PBEsol on HSE06 geometries gives a Co substitutional on Al (CoAl) in corundum (alumina) (charge +1, spin 1/2, about C3 symmetry, nucleus: Co with 6 O at 1.86 to 1.90 Å, part of the defect and with the most spin) (remark: transition-metal guests' couplings missed their lab check; the orbital term is left out, and may be large) a ⁵⁹Co isotropic hyperfine parameter a of -105 MHz and a ⁵⁹Co dipolar hyperfine term A_dip (A∥ = A_iso + 2A_dip) of 139 MHz.